| compound | system | theory | remark | Bader topological charge of Ne [e] | largest shift in position of a host atom [Å] | glass-network distortion energy ΔE_dist [eV] |
|---|---|---|---|---|---|---|
| Zr2Al2O7 (amorphous) | one Ne atom, static geometry at the minimum-energy site of one simulation cell, centre 2.55 Å from the closest atom of the guest-free glass, closest contact Ne···O = 2.59 Å | r2SCAN+rVV10 | a learned potential made the glass | -0.05 | 0.07 | 0.02 |